First-principles data

Task: estimate the GGA-PBEsol result for Au2Sb in #227.
Answer: bulk elastic modulus 127 GPa

Task: estimate the PBE+D3(BJ) result for HfPtS4 in #10.
Answer: bulk elastic modulus 42 GPa

Task: estimate the MACE-MPA-0 (machine-learned potential) result for Mg4Ta2Se9 in P-3c1.
Answer: bulk elastic modulus 50 GPa

Task: estimate the SevenNet-0 (machine-learned potential) result for Ba3Cd3SiGe2 in #155.
Answer: bulk elastic modulus 41 GPa